Simulation summary

| Formula | Space group | System | Theory | Result |
|---|---|---|---|---|
| InGaP2 | P3m1 | +2.4% biaxial strain in the (0001) plane, other dimensions held | GFN1-xTB (tight binding) | energy relative to the unstrained cell 13.40 meV/atom; mean in-plane stress, positive in tension 3.516 GPa |
| orthorhombic RhAl<sub>5</sub> | Amm2 | uniaxially strained by +1.5% along [010] | MACE-MPA-0 (machine-learned potential) | energy relative to the unstrained cell 1.054 meV/atom; uniaxial stress, positive in tension 1.419 GPa |